Simulation summary

| Formula | Case | Method | Remark | ¹⁷O quadrupolar coupling constant C_Q [MHz] | Asymmetry η<sub>Q</sub> of the quadrupole coupling tensor |
|---|---|---|---|---|---|
| a-InGaZnO<sub>4</sub> (cooling rate 3 K/ps) | O atom (bonded to 1 In, 1 Ga and 2 Zn; 2.76 Å from the defect) at an O vacancy (charge +2; the missing O was bonded to 1 In, 1 Ga and 2 Zn; nearest metals Zn at 2.1 Å, Zn at 2.3 Å, In at 2.5 Å, Zn at 3.0 Å and Ga at 3.1 Å) | r2SCAN | such values missed their lab check; a learned potential made the glass; includes a lasting rearrangement of the glass | -2.26 | 0.70 |